GGA-PBE predicts that tetragonal TiCo2Al (P4/mmm) has a mean density of states in a window of roughly ±0.2 eV centred on E_F of 0.699 states/eV per atom and a mean Fermi velocity ⟨v_F⟩ of 2.773 10⁵ m/s.
GGA-PBEsol gives tetragonal Pt2Si (I4/mmm) a mean density of states in a window of roughly ±0.2 eV centred on E_F of 0.248 states/eV per atom and a mean Fermi velocity ⟨v_F⟩ of 10.52 10⁵ m/s.
DFT-LDA gives an ultrathin sheet of rhombohedral Bi3Se4 (R-3m) (2-layer) a mean density of states in a window of roughly ±0.2 eV centred on E_F of 0.362 states/eV per atom.
GGA-PBE gives orthorhombic W3Mo (Cmmm) a mean density of states in a window of roughly ±0.2 eV centred on E_F of 0.484 states/eV per atom.
RPBE predicts that cubic TaC(110) (6.3-Å-thick slab) has a mean density of states in a window of roughly ±0.2 eV centred on E_F of 0.393 states/eV per atom.
GGA-PBEsol gives a (001)-oriented film of Ta2NbSi6 (~13 Å thick ({0001} of the parent hexagonal lattice), outermost Ta replaced by Mo) a mean density of states in a window of roughly ±0.2 eV centred on E_F of 0.480 states/eV per atom.
GGA-PBE predicts that orthorhombic Mo2C(001) (Pbcn) (7.8-Å-thick slab) has a mean density of states in a window of roughly ±0.2 eV centred on E_F of 0.757 states/eV per atom.
GGA-PBE predicts that orthorhombic Ta2VC3 (Immm) has a mean density of states in a window of roughly ±0.2 eV centred on E_F of 0.416 states/eV per atom.
revPBE gives Cu (Fm-3m) a mean density of states in a window of roughly ±0.2 eV centred on E_F of 0.308 states/eV per atom and a mean Fermi velocity ⟨v_F⟩ of 10.76 10⁵ m/s.
GGA-PBEsol predicts that cubic YB12(001) (Fm-3m) (11.2-Å-thick slab) has a mean density of states in a window of roughly ±0.2 eV centred on E_F of 0.168 states/eV per atom.
WC gives orthorhombic W2FeB2(100) (Immm) (11.1-Å-thick slab) (remark: doubtful) a mean density of states in a window of roughly ±0.2 eV centred on E_F of 0.739 states/eV per atom.
optB86b-vdW gives a (11-20)-oriented film of NbN (thickness ~7 Å, Ta replacing the outermost Nb atoms) a mean density of states in a window of roughly ±0.2 eV centred on E_F of 0.550 states/eV per atom.
GGA-PBE predicts that orthorhombic WMo2(001) (Fmmm) (13.3-Å-thick slab) has a mean density of states in a window of roughly ±0.2 eV centred on E_F of 0.763 states/eV per atom.
optB88-vdW predicts that trigonal AgSb2AlSe5 (P3m1) has a mean density of states in a window of roughly ±0.2 eV centred on E_F of 0.149 states/eV per atom.
DFT-LDA gives the (100) surface of CaMnFeAs2 (I-4m2) (5.7 Å film) a mean density of states in a window of roughly ±0.2 eV centred on E_F of 0.785 states/eV per atom, a spin polarisation of the electronic states near the Fermi level of 5.91 % and a maximum spin magnetic moment on a single atom of 2.956 μB.
DFT-LDA predicts that rock-salt ZrN(110) (4.8-Å-thick slab) has a mean density of states in a window of roughly ±0.2 eV centred on E_F of 0.593 states/eV per atom.